Crystal; Space group; Case; Method; Remark; Result
In3Al3As5Sb; P3m1; -; MS-B86bl; -; volume 27.1 Å³/atom
AgMnTiS4; Imma; -; MACE-MPA-0 (machine-learned potential); -; formation energy -0.79 eV/atom
ordered Ta0.25Nb0.75AsSe; C2, No. 5; -; r2SCAN meta-GGA; -; density of states within about 0.4 eV of the Fermi level 0.539 states/eV per atom
Hf2NbMn3; R-3m; -; MACE-MPA-0 (machine-learned potential); -; bulk modulus 171 GPa
C18H10Cl2O2S2; P-1, No. 2; under uniaxial strain of -1.5% in the [100] direction; PET-OMAD-S+D3(BJ) (machine-learned potential); -; "energy relative to the unstrained cell 0.120 meV/atom; uniaxial stress, positive in tension -0.159 GPa"
MoMnAs; P4/nmm, No. 129; -; DFT (PBEsol); not the ground state; "density 8.389 g/cm³; mean distance to the nearest neighbour 2.511 Å; lattice constant a 3.735 Å; lattice constant c 6.407 Å; mean distance from the Mo site to its 12 nearest neighbours 2.695 Å"
Mg2SnHg2S5; R3m, No. 160; pressure: 12 GPa; DFT (PBEsol); -; volume 17.6 Å³/atom
KFeO3; Pm-3m, No. 221; same cell size and shape as KOsO3; DFT (PBEsol); -; "largest spin moment on one atom 2.690 μB; Poisson's ratio (Hill average) 0.205; longitudinal speed of sound in a polycrystal 7.092 km/s; transverse speed of sound in a polycrystal 4.320 km/s; elastic Debye temperature 627.7 K"
ScBiO3; P-1, No. 2; -; DFT (PBEsol); -; hole mass (harmonic mean over directions) 2.290 m_e
HfSnPtS6; P3m1, No. 156; -; r2SCAN+D3(BJ); -; formation energy -0.99 eV/atom
MgTaRuCu; P4222; -; r2SCAN meta-GGA; -; volume 15.2 Å³/atom
CmO2; Fm-3m; -; DFT (PBEsol); -; bulk modulus 190 GPa